Simulation summary

According to HSE06 on r2SCAN geometries, an In atom (bonded to 6 O; to 5 O without the defect; 3.25 Å from the defect) at interstitial H (charge -1; as a hydroxyl; nearest metals Zn at 2.4 Å, In at 2.6 Å, In at 2.9 Å, In at 3.0 Å and In at 3.0 Å) in amorphous In-Zn oxide (In:Zn = 5:1) (remark: such values missed their lab check, which had only other elements; a learned potential made the glass; the structure isn't a minimum in HSE06; it may ionize in a larger cell; metals trap two of the electrons, and in HSE06 such forms are almost never as stable as charge +1; includes a lasting rearrangement of the glass) has a QCC C_Q for In-115 of 183 MHz.